Calculations on SiH3 adsorbed on Ru(0001) precovered with 2.5 acac per nm² (1.59 nm² cell, acac: acetylacetonate) with rev-vdW-DF2 (remark: this method missed its lab check on clean surfaces) yield a formation energy (reference species: SiH4(g), H2(g)) of -2.21 eV.